Computed values

With r2SCAN meta-GGA, we obtain for Ir2RuZn in P4/mmm, #123 a permittivity at 633 nm (ε1) of -11 and a permittivity at 633 nm (ε2) of 28.

Calculations on Ni3Ir in C2/m with r2SCAN meta-GGA yield a permittivity at 633 nm (ε1) of -15 and a permittivity at 633 nm (ε2) of 28.

With r2SCAN meta-GGA, we obtain for Ca3NiAl3Si2 in P-62m a permittivity at 633 nm (ε1) of 7.4 and a permittivity at 633 nm (ε2) of 27.

With r2SCAN meta-GGA, we obtain for CaScPd2Al4 in Amm2 a permittivity at 633 nm (ε1) of -2.7 and a permittivity at 633 nm (ε2) of 18.

With r2SCAN meta-GGA, we obtain for Ni8Sc3Zn in R3m, #160 a permittivity at 633 nm (ε1) of -11 and a permittivity at 633 nm (ε2) of 20.

Calculations on Zr3RhIrIn3 in P-6 with r2SCAN meta-GGA yield a permittivity at 633 nm (ε1) of 0.77 and a permittivity at 633 nm (ε2) of 26.

Calculations on CmCu2P2 in P-3m1, #164 with r2SCAN meta-GGA yield a permittivity at 633 nm (ε1) of 6.5 and a permittivity at 633 nm (ε2) of 11.

With r2SCAN meta-GGA, we obtain for Cu2LaNSn in Cmcm, #63 a permittivity at 633 nm (ε1) of 5.5 and a permittivity at 633 nm (ε2) of 14.